{"formula": "AgAu6In2(100) surface", "sg": "P4_2/mnm, No. 136", "case": "13.3 Å film", "xc": "vdW-DF-cx", "N(E) within ~0.2 eV of EF [states/eV per atom]": 0.343}
{"formula": "C2HfTa(100) surface", "sg": "P4/nmm, No. 129", "case": "4.8 Å film", "xc": "r2SCAN", "remark": "doubtful: it includes the strain energy of another functional's geometry", "surface energy [J/m2]": 3.8}
{"formula": "AlMg2NaSe4", "sg": "I-42m, No. 121", "xc": "PET-MAD-S 1.6 (machine-learned potential)", "C44 [GPa]": 24.25, "Hill-averaged Poisson ratio": 0.341, "longitudinal acoustic velocity (polycrystalline average) [km s⁻¹]": 4.371, "polycrystalline shear wave velocity [km s⁻¹]": 2.147, "θD from elastic constants [K]": 241.0}
{"formula": "AgCaF4", "sg": "I4/mcm, No. 140", "case": "Br dopant on a F site, 1 in 16", "xc": "r2SCAN", "substitutional energy [eV]": 2.9}
{"formula": "Pd2Se6Te(0001) surface", "sg": "P-31m, No. 162", "case": "9.7 Å film", "xc": "HISS", "N(E) within ~0.2 eV of EF [states/eV per atom]": 0.226}
{"formula": "Cd5MgS4Te2", "sg": "Cm, No. 8", "xc": "HSE06", "computed widest DOS gap near the Fermi level EF [eV]": 1.664, "computed highest occupied to lowest unoccupied eigenvalue gap [eV]": 1.664}
{"formula": "Ta3Nb5N12", "sg": "Pm", "xc": "HISS", "remark": "doubtful: it includes the strain energy of another functional's geometry", "excess enthalpy over a mechanical mixture of Pnma Ta2N3 and Pnma Nb2N3 [meV per atom]": -6.275}
{"formula": "YScPd", "sg": "P-62m", "case": "(10-10) surface, 6.1 Å film", "xc": "r2SCAN+SOC", "remark": "doubtful: it includes the strain energy of another functional's geometry", "surface energy [J/m2]": 1.3}
{"formula": "PtSi2Ti2", "sg": "P4/mbm, No. 127", "case": "neutral interstitial B, 30-atom cell, from the pure elements", "xc": "r2SCAN", "formation energy E_f [eV]": 1.0}
{"formula": "SnZn2Zr5", "sg": "Fmmm, No. 69", "case": "neutral Sn vacancy, 32-atom cell", "xc": "OFR2", "N(E) within ~0.4 eV of EF [states/eV per atom]": 1.310}
{"formula": "Cs2Se", "case": "(010) film, about 10 Å thick, with Tl for the outermost Cs", "xc": "HSE06", "E_vac − E_VBM [eV]": 4.6}
{"formula": "In2OSc2Y2", "sg": "I4/mmm, No. 139", "xc": "PBEsol", "formation energy from the elements [eV atom⁻¹]": -1.3}
{"formula": "Lu2CAt2", "sg": "P-3m1", "case": "sheet, 1 layer", "xc": "rVV10", "E_vac − E_VBM [eV]": 4.4}
{"formula": "Cd3S3TeZn(11-20) surface", "sg": "R3m, No. 160", "case": "12.4 Å film", "xc": "PBEsol+D3(BJ)", "remark": "doubtful: it includes the strain energy of another functional's geometry", "surface energy [J/m2]": 0.9}
{"formula": "MgCdZnSe3", "sg": "Cm", "case": "Cu substituting for Zn, 1 in 6", "xc": "r2SCAN", "lattice parameter a [Å]": 13.90, "lattice parameter b [Å]": 4.191, "c-axis lattice parameter [Å]": 5.841, "average distance from the dopant site to its 4 nearest neighbors [Å]": 2.428, "volume change per atom [%]": -0.428}
{"formula": "Au6CuLa8Li", "sg": "Fmm2, No. 42", "xc": "BEEF-vdW", "remark": "doubtful: it includes the strain energy of another functional's geometry", "excess enthalpy over a mechanical mixture of Pmm2 La4Au3Cu and Pmm2 La4Au3Li [meV per atom]": -1.011}